DD-PBE0 gives trigonal La₃YO₆ (P3m1) a computed direct band gap of 6.083 eV.
DFT-LDA predicts that tetragonal Ca₂OSe (I4̄2d) has a computed direct band gap of 2.713 eV.